First-principles data

compound	symmetry	system	theory	calculated band gap [eV]	measured
CsBrF6	R-3m	-3% uniaxial strain along [0001]	r²SCAN	4.02	-
GaAs	P6_3/mmc	-	r2SCAN-L	0.00	GaAs (zincblende, F-43m): band gap 1.43 eV
MgGeIn2O5	P3m1	on the lattice of CdGeIn2O5	r²SCAN	1.17	-
CdAl4Sb4Se	R3m	+2.4% uniaxial strain along [11-20]	HSE	1.45	-
ZrTaAu8	P4/m	-	HSE	0.00	-
YZnSn	P6_3/mmc	+0.5% biaxial strain in the (0001) plane	AM05	0.00	-
CdBH5	C2/c	on the lattice of ZnBH5	B3PW91	4.01	-
Nb4Ru4CN3	I4mm	-	HSE	0.00	-